Computed values

Task: estimate the r2SCAN with a full core hole result for an O atom (of a hydroxyl; neighbours Ga at 1.90 Å (which has 4 O), Ga at 1.95 Å (5 O); H at 1.002 Å; 1.0 Å from the defect) at interstitial H (charge +1; as a hydroxyl; nearest metals Ga at 2.2 Å, Ga at 2.4 Å, Ga at 2.5 Å, In at 2.9 Å and Ga at 3.3 Å) in amorphous indium gallium oxide with an atomic In:Ga ratio of 1:2 (1 eV line broadening, absolute energy scale set by the measured peak of ZnO) (remark: not checked against measurements; a learned potential made the glass).
Answer: O K-edge σ$_{abs}$ at peak 1 of 2 1.20 Mb and X-ray absorption cross-section σ at the 2nd of 2 O K-edge peaks 1.08 Mb

Task: estimate the DD-PBE0 + transition-state theory with r2SCAN prefactors result for two H on one O site, (2H)_O, in amorphous InGaZnO$_4$ with a low density of 4.75 g/cm³ (averaged across sites) (remark: a learned potential made the glass; not checked against measurements; a larger cell would probably lower r2SCAN's barrier at some sites).
Answer: log10 rate constant (s⁻¹) for the lowest-barrier conversion of two metal-bound H into one metal-bound H and a hydroxyl, q = 0, T = 100 °C -6.7, log10 rate constant (s⁻¹) for the lowest-barrier conversion of two metal-bound H into one metal-bound H and a hydroxyl, q = 0, T = 250 °C -1.0 and log10 rate constant (s⁻¹) for the lowest-barrier conversion of two metal-bound H into one metal-bound H and a hydroxyl, q = 0, T = 400 °C 2.2

Q: What does HSE06-D3(BJ)//r2SCAN+rVV10 give for the reaction O-H* + Ge(NMe2)4 → O-Ge(NMe2)3* + HNMe2 (first ligand exchange) on hydroxylated α-Al$_2$O$_3$(0001), with 15.3 bridging OH per nm² (calculated in a cell of 1.37 square nanometers) (remark: r2SCAN+rVV10 missed its lab check on barriers)?
A: The activation energy E$_a$ measured from the adsorbed state is 2.00 eV, the E$_{TS}$ relative to the separated reactants is 0.86 eV, the transition-state energy relative to the adsorbed products is 2.14 eV and the maximum rise in energy from any state to a later one on the full reaction and desorption profile is 2.00 eV.

Task: estimate the RPBE//rev-vdW-DF2 result for NiCl adsorbed on Ni-terminated δ-Ni$_2$Si(100) (axes b < a < c) precovered with 5.7 Cl per nm² (1.05 nm² of surface per periodic cell) (remark: the same calculation in rev-vdW-DF2 missed its lab check on clean surfaces; an adsorbed state may be short-lived).
Answer: formation energy referenced to solid Ni and gas-phase HCl and H$_2$ -0.56 eV and change in adsorption energy relative to the clean surface (positive = weaker binding) 0.46 eV

Q: What does RPBE give for H diffusion in bulk Cu (remark: the same calculation in r2SCAN missed its lab check)?
A: The H interstitial migration energy barrier is 0.31 eV.

Q: What does rev-vdW-DF2//r2SCAN+rVV10 give for ZrCl$_4$/fluorinated rutile-GeO$_2$(110) (F_t 5.6 nm⁻², F_br 5.6 nm⁻²) (molecular adsorbate, areal density 0.93 nm⁻²) (remark: not checked against measurements; depends on the slab's thickness)?
A: The electronic adsorption energy ΔE$_{ads}$, exothermic negative is -0.42 eV.

Task: estimate the r2SCAN molecular dynamics result for the recoil ejection of GeH from the surface of Ge(100)(2×1) with every dimer capped by OH on one atom and H on the other, the OH groups all on the same side of the row (single 8.223 eV recoil event, entire GeH fragment knocked perpendicularly away from the surface, initially held by 3 Ge–Ge bonds with its Ge atom 2.12 Å lower than the highest atom, lateral cell area 1.28 nm², 0 K).
Answer: normal kinetic energy of GeH at 11.8 fs 7.32 eV, normal kinetic energy of GeH at 23.8 fs 5.49 eV, normal kinetic energy of GeH at 38.8 fs 3.59 eV, normal kinetic energy of GeH at 55.3 fs 2.70 eV, normal kinetic energy of GeH at 75.67 fs 2.11 eV and normal kinetic energy of GeH at 98.26 fs 1.53 eV

Q: What does r2SCAN + T-matrix and Boltzmann transport give for substitutional Au on the Ge site (Au$_{\mathrm{Ge}}$) in zinc-blende Ge$_{0.5}$Si$_{0.5}$ (ordered host, defect in charge state +1, excluding free-carrier scattering) (remark: this method missed its lab check on dopants that give free carriers; rough, as its electronic state depends on the k-points; the real, disordered material conducts heat much less well)?
A: The critical defect density n$_c$ for a 10% loss of lattice thermal conductivity (LTC) at room temperature is 3.3e+17 cm⁻³ and the critical defect density n$_c$ for a 50% loss of lattice thermal conductivity (LTC) at room temperature is 7.7e+18 cm⁻³.

Q: What does PBEsol on r2SCAN geometries give for dissolved Rh in Hf [P63/mmc] (remark: the same calculation in r2SCAN missed its lab check)?
A: The activation energy for interstitial diffusion at equilibrium, referenced to the most stable site is 1.83 eV.

Task: estimate the optB88-vdW//rev-vdW-DF2 result for Al(CH$_3$CH(CH$_2$)CH$_3$)2Cp adsorbed on the Al termination of Ni$_2$Al$_3$(10$\bar{1}$1) (remark: the same calculation in rev-vdW-DF2 missed its lab check; an adsorbate's ring lies on the surface, and has nearly left its metal).
Answer: formation energy relative to gas-phase Al(CH$_3$CH(CH$_2$)CH$_3$)2Cp -2.16 eV and formation energy referenced to solid Al and gas-phase CH$_4$ and H$_2$ 8.50 eV

Q: What does DFT-PBEsol give for (Sr, Nb):ZrO$_2$, antipolar orthorhombic Pbca, Sr/(all cations) = 3.12%, Nb/(all cations) = 6.25% (fully relaxed, single Zr$_{29}$Nb$_2$SrO$_{64}$ SQS) (remark: not checked against measurements)?
A: The energy difference from the polar Pca2_1 phase, E − E(Pca2_1) is -11.9 meV per formula unit.

Task: estimate the RPBE//rev-vdW-DF2 result for CH$_3$OH* dissociation into CH$_3$* and OH* on Mo(110) with 1.8 preadsorbed CH$_2$CHCHCH$_2$ per nm² (1.12 nm² of surface per periodic cell) (remark: not checked against measurements; the layer has a lower arrangement that the search missed).
Answer: energy of reaction with all species adsorbed separately -1.53 eV

Q: What does DFT-r2SCAN give for an In atom (bonded to 6 O; to 5 O without the defect; 3.56 Å from the defect) at interstitial H (charge -1; as a hydroxyl; nearest metals In at 2.6 Å, Ga at 2.7 Å, In at 2.8 Å, Ga at 2.8 Å and In at 2.8 Å) in amorphous In-Ga-Zn oxide (In:Ga:Zn = 2:2:1) (remark: not checked against measurements; a learned potential made the glass; metals trap two of the electrons, and in HSE06 such forms are almost never as stable as charge +1; includes a lasting rearrangement of the glass; without the cell's charged background, about 0.2 eV higher per unit of positive charge; with the core hole its sign may differ)?
A: The initial-state indium 1s core-electron binding energy minus its mean value in the film without defects is -0.19 eV and the In 1s binding energy shift in the initial-state approximation, relative to the same atom without the defect is -0.14 eV.

Q: What does DFT-PBEsol give for GaInS$_2$Se in a single α-In$_2$Se$_3$-type layer with bottom-up stacking S, Ga, Se, In, S (polar form = the one with the fourfold metal at the bottom, this one polar too but AbBaC-stacked, on a lattice relaxed for itself) (remark: not checked against measurements)?
A: The energy difference ΔE with respect to the polar phase is -0.44 meV per 5-atom cell.

Task: estimate the DFT-PBEsol result for the CsCl-type NiAl Σ75 (3 $\bar{4}$ 0)/(2 $\bar{1}$1 10) asymmetric grain boundary (52.2°) decorated with O interstitials (site ranked 100 of 141 by stability with a machine-learned interatomic potential (1 = most stable), 0.81 solute atoms/nm²) (remark: not checked against measurements; counted from an added atom in the bulk, though it's lower there on a host's site; may depend on the cell's size).
Answer: segregation energy from an interstitial site in bulk NiAl (negative if bound) -0.21 eV

Task: estimate the HSE06-D3(BJ) on r2SCAN+rVV10 geometries result for a two-layer ZrSSe on ZrS$_2$ heterostructure in the AbC BaC stacking, with Se-Zr-S sequence from the bottom in the top layer (stacking notation starts at the bottom, capitals mark anions, common in-plane lattice imposed on the layers) (remark: not checked against measurements).
Answer: potential step ΔV (upper minus lower vacuum) -1.6 mV

Q: What does DD-PBE0 on r2SCAN geometries give for an extra Mo atom in amorphous La2Si2O7 (charge +5, Fermi level at mid-gap, mean over cells' lowest sites) (remark: not checked against measurements; a learned potential made the glass; this method may prefer other sites)?
A: The insertion energy relative to an isolated Mo atom is -5.53 eV.

Q: What does LAK with a full core hole on r2SCAN geometries give for an O atom (neighbours Zn at 1.91 Å (which has 4 O), Zn at 1.94 Å (4 O), In at 2.01 Å (5 O); 3.25 Å from the defect) at an O vacancy (charge +2; the missing O was bonded to 1 In, 1 Ga and 1 Zn; nearest metals Zn at 2.2 Å, In at 2.2 Å, Ga at 2.3 Å, Zn at 3.3 Å and In at 3.4 Å) in amorphous In-Ga-Zn oxide (In:Ga:Zn = 4:2:3) (1 eV broadening, energy scale calibrated to ZnO's measured peak) (remark: such values missed their lab check; a learned potential made the glass)?
A: The O K-edge onset energy (σ = 0.25 Mb) is 530.91 eV, the center of mass of the O K-edge XAS spectrum between 528 and 548 eV is 538.26 eV, the photon energy of the 1st of 3 absorption maxima at the oxygen K edge is 534.0 eV, the position of the 2nd of 3 oxygen K-edge absorption peaks is 537.0 eV and the E$_{peak}$ (O K-edge absorption, peak 3 of 3) is 539.7 eV.

Q: What does DFT-r2SCAN give for Ag at the Σ5(001) twist GB in fcc Ir (substitutional solute on the Ir site, 2.71 atoms nm⁻²)?
A: The minimum Ag-Ir distance is 2.80 Å, the Bader-analysis charge state of the silver solute (negative = electrons gained) is 0.22 e and the normal expansion relative to the clean grain boundary is 0.04 Å.

Q: What does LAK on r2SCAN geometries give for Ge-doped ZnO (P63mc, 2.78% of Zn sites substituted, 1.2×10²¹ cm⁻³) (neutral dopants in a periodic supercell, lattice constants fixed at the undoped r2SCAN values, 3m site symmetry, without SOC) (remark: the same calculation in HSE06 missed its lab check; another form is close in energy, and other methods may prefer it)?
A: The rigid-band blue shift of the absorption edge of the undoped host at the same electron density is 1.856 eV, the optical effective mass of the undoped host in the rigid-band approximation at the same electron concentration is 0.561 m_e and the unscreened plasma frequency ħω_p (rigid-band model of the undoped host, same electron density) is 2.40 eV.

Task: estimate the DD-r2SCAN result for the Ge-Mg pair (Ge$_{\mathrm{C}}$–Mg$_{\mathrm{C}}$) in C [Fd$\bar{3}$m] (total magnetic moment 1 μB for q = +1 and 0 μB for q = 0) (remark: it has rearranged away from the named sites; such values missed their lab check).
Answer: 0 K emission peak width (FWHM) for capture of a CBM electron by the +1 charge state 0.31 eV and emission FWHM at 0 K for hole capture in charge state 0 0.16 eV

Q: What does HISS give for Si on Al's site near the interface of amorphous Al2O3 on amorphous SiO2 (4.9 Å into the amorphous Al2O3 from interface 2, at a site bonded to 5 O) (remark: one site in one model; a metastable level in HSE06; involves a charge at which the stack's own anions bond to each other; the same calculation in HSE06 missed its lab check)?
A: The +3/+2 CTL referenced to the VBM of amorphous Al$_2$O$_3$ is 1.10 eV.

Task: estimate the r2SCAN+rVV10 result for dicobalt hexacarbonyl tert-butylacetylene adsorbed on bare GaN(10-10) (molecular adsorbate, areal density 0.55 nm⁻²) (remark: at best metastable, as a reacted form is lower in r2SCAN+rVV10).
Answer: sum of the net atomic Bader charges over the adsorbate -0.38 e and vacuum level shift ΔE$_{vac}$ due to adsorption -0.21 eV

Task: estimate the HISS result for near-interface nitrogen vacancy in a-Al$_2$O$_3$/a-Si$_3$N$_4$ (5.2 Å from interface 2 on the amorphous Si$_3$N$_4$ side, bonded to 3 Si atoms, E$_F$ at the valence-band top of amorphous Si$_3$N$_4$, relative to molecular N$_2$) (remark: one site in one model; the defect moves or rebonds away from this site; its rebonding leaves an atom further out short of a bond; not converged with the cell's size; not checked against measurements).
Answer: formation energy (q = +3) -4.21 eV

Task: estimate the r2SCAN+rVV10 result for the reaction O-H* + NbF5 → O-NbF4* + HF (first ligand exchange) on hydroxylated monoclinic HfO$_2$($\bar{1}$11) surface bearing 2.3 terminal OH and 2.3 bridging OH per nm² (calculated in a cell of 1.31 square nanometers) (remark: not checked against measurements).
Answer: ΔE from infinitely separated reactants to infinitely separated products -2.28 eV, ΔE (separated reactants → adsorbed products, before desorption) -2.58 eV and volatile by-product desorption energy 0.30 eV

Q: What does DFT-r2SCAN give for vacancy-mediated Cr diffusion on the Ta sublattice in Ta [Im$\bar{3}$m] (path: the lowest for long-range travel)?
A: The diffusion barrier is 1.10 eV.

Q: What does PBEsol on HSE06 geometries give for substitutional Pd on the Si site (Pd$_{\mathrm{Si}}$) in 4H-SiC [P6$_3$mc] (4H polytype, charge -1, spin 3/2, on the hexagonal site of Si, about C3v symmetry, nucleus: C with 4 Si at 1.87 to 1.89 Å, 4.77 Å from the atom with the most spin, mean of 6 alike)?
A: The isotropic ¹³C hyperfine coupling constant is 5.39 MHz, the anisotropic ¹³C HFC A$_{aniso}$ (A∥ = A$_{iso}$ + 2A_aniso) is 1.24 MHz and the Voronoi spin population of the atom is 0.033 electrons.

Q: What does rev-vdW-DF2 give for a bilayer of α-In2Se3-type In2Te3 (fourfold side down) sliding from AbBcA BaAcB to AbBcA CbBaC stacking (stacking notation starts at the bottom, capitals mark anions) (remark: not checked against measurements; rough, as the gap is nearly or fully closed; a layer's own planes slip at some shifts, so it may keep its form only by symmetry)?
A: The Δ(V$_{vac}$,top − V$_{vac}$,bottom) is -37.0 mV and the switchable 2D polarization (half the absolute change in out-of-plane dipole moment per unit area) is 0.164 pC/m.

Q: What does DFT-r2SCAN give for an H atom (neighbours Zn at 1.60 Å (which has 3 O), Zn at 1.72 Å (4 O); nearest O at 2.66 and 2.70 Å) at interstitial H (charge -1; as H on metal; nearest metals Zn at 1.6 Å, Zn at 1.7 Å, In at 3.1 Å, In at 3.4 Å and Zn at 3.4 Å) in amorphous In-Ga-Zn oxide (In:Ga:Zn = 5:1:6) (remark: such values missed their lab check, which had only other elements; a learned potential made the glass; usually not the lowest form at this charge; includes a lasting rearrangement of the glass)?
A: The ²H QCC (C_Q) is 0.068 MHz and the η$_Q$ is 0.46.

Q: What does DD-PBE0 on HSE06 geometries give for the Be-Mg pair (Be$_{\mathrm{Al}}$–Mg$_{\mathrm{Al}}$) in wurtzite AlN [P6$_3$mc] (charge 0, spin 1, about C1 symmetry, nucleus: Al with 4 N at 1.87 to 1.90 Å, 1.88 Å from the atom with the most spin)?
A: The ²⁷Al quadrupolar coupling constant is 4.73 MHz and the Voronoi spin population of the atom is -0.001 electrons.

Task: estimate the PBEsol on HSE06 geometries result for substitutional vanadium on the Ti site in rutile TiO$_2$ (0 charge state, S = 1/2, near-C2v symmetry) (remark: its structure isn't quite that of the measured centre).
Answer: total oxygen spin population -0.01 electrons, total titanium spin population 0.17 electrons and total vanadium spin population 0.84 electrons

Task: estimate the r2SCAN+rVV10 result for a polar o-phase (Pca21) HfO$_2$ (001) film with 6 layers of metal ions and vacuum on both sides (P along c, 1×2 supercell, 2 × (OH⁻ on the P+ face, H⁺ on the P− face), 1 Al_Hf and 1 F_O per 52 Å² cell, dopants in the central layers) (remark: not checked against measurements).
Answer: mean effective coordination number (ECoN) of Al 4.8 and mean cation coordination number of F 2